Simulation summary

r2SCAN run on La2FeCo3Si4 in P-4m2 finished: E_form = -0.6 eV atom⁻¹
r2SCAN run on Y3PdGe3 in C2/m finished: E_form = -1.0 eV atom⁻¹
r2SCAN run on Ti6GaP2 in P-62m finished: E_form = -0.9 eV atom⁻¹
r2SCAN run on Na4CuIn3O8 in C2/m finished: E_form = -1.6 eV atom⁻¹
r2SCAN run on Ti4ZnInC2 in P-6m2 finished: E_form = -0.7 eV atom⁻¹
r2SCAN run on TaW8Mo3 in C2/m finished: E_form = 0.0 eV atom⁻¹
r²SCAN+rVV10 run on C7H9NO2 in P-1 finished: E_form = -0.3 eV atom⁻¹
r²SCAN+rVV10 run on BaCuScTe3 in P21/m finished: E_form = -1.3 eV atom⁻¹